decomposition of chemisorbed or physisorbed Al(CH3)ClI to surface-bound Al(CH3)Cl and I on Al/Sc-terminated Al3Sc(111)
functional: RPBE//rev-vdW-DF2
activation energy from the adsorbed reactant: 0.09 eV
saddle-point energy with respect to the gaseous reactant: -0.99 eV

decomposition of adsorbed CH2OH to adsorbed CHOH and adsorbed H on the silicon-terminated (10-11) face of hexagonal MoSi2
functional: r²SCAN+rVV10//rev-vdW-DF2
remark: the same calculation in rev-vdW-DF2 missed its lab check; the surface itself rearranges
activation energy from the adsorbed reactant: 1.11 eV

cyclo[CH2CH2CH2CH2CH2]* → cyclo[CH2CH2CH2CH2CH]* + H* on W(110)
functional: RPBE//rev-vdW-DF2
remark: the reactant is unbound in this method, so this means little
activation energy from the adsorbed reactant: 0.73 eV

CHCHCHCHCCC* → CCHCHCHCCC* + H* on Mo(110)
functional: rev-vdW-DF2
remark: this method missed its lab check
activation energy from the adsorbed reactant: 0.42 eV